Computed values

c-BN, C replacing B neighboring C replacing N, charge +1, spin 1/2, about Cs symmetry, nucleus: B with 3 N at 1.55 to 1.59 Å and 1 C at 1.60 Å, 1.6 Å from the atom with the most spin, mean of 2 alike by DD-PBE0 on HSE06 geometries -> isotropic ¹¹B hyperfine coupling constant -7.35 MHz, dipolar hyperfine coupling T of ¹¹B (A∥ = a_iso + 2T) 2.85 MHz, boron-11 quadrupole coupling constant (QCC) -0.91 MHz, Voronoi spin population of the atom 0.012 electrons